Co at the Cu/rock-salt TaN coincidence interface (Cu(111) ∥ TaN(111), Ta-terminated), A = 0.72 nm² per solute, coincidence lattice of 13:9 surface meshes, azimuthal rotation 13.9°, TaN strained by -2.3% and -2.3% | DFT-r2SCAN (remark: not checked against measurements; an idealized interface, with no sites tried inside the TaN; the partner has distorted) | ΔE_seg for the most stable segregation site, bulk Cu substitutional reference (negative = attractive) -0.28 eV
Sb segregated at the Σ5 (210)[001] symmetric tilt grain boundary in fcc Cu, solute swapped for a Cu atom 1.1 Å from the plane of the boundary, one per 0.86 nm² of boundary area | DFT-r2SCAN (remark: this method missed its lab check) | E_seg relative to a substitutional site in bulk Cu (negative if bound) -0.57 eV
Cl at the coincidence interface of Cu(111) with N-terminated TiN(111), one solute atom per 0.66 nm², matched at 4:3 surface cells, rotated by 30°, TiN strained by -2.4% and -2.4% | DFT-r2SCAN (remark: not checked against measurements; an idealized interface, with no sites tried inside the TiN) | ΔE_seg for the most stable segregation site, bulk Cu substitutional reference (negative = attractive) -0.45 eV